Simulation summary

Y2Pt3CuAl2 in P3m1 was studied in LDA, where its density of electronic states g(E) within roughly 0.2 eV on either side of the Fermi level equals 0.510 states/eV per atom. L12 Pt3Cd (biaxial ε∥ = -1.6%, (001) plane) was studied in HSE06 (remark: without LO-TO splitting), where its highest phonon wavenumber at q = 0 (without LO–TO splitting) equals 198 1/cm.